compound & space group & theory & B–B nearest-neighbor distance [Å] & first-neighbor distance r(Cr–B) [Å] & first-neighbor distance r(Al–B) [Å] \\
\hline
CrAlB$_{4}$ & Immm & r2SCAN & 1.71 & 2.32 & 2.33 \\